crystal; space group; system; theory; remark; isotropic hyperfine parameter a for ²⁷Al [MHz]; ²⁷Al anisotropic hyperfine constant b (A∥ = a + 2b) [MHz]
wurtzite AlN; P63mc, hexagonal; Cr substitutional on Al, charge +2, spin 1/2, about Cs symmetry, nucleus: Al with 4 N at 1.86 to 1.99 Å, 3.11 Å from the atom with the most spin, mean of 4 alike; HSE06; the isotropic part lacks core polarization; 12.8; 1.40